First-principles data

MgGd3O (space group R-3m); r²SCAN; Debye characteristic temperature from elastic data 275.8 K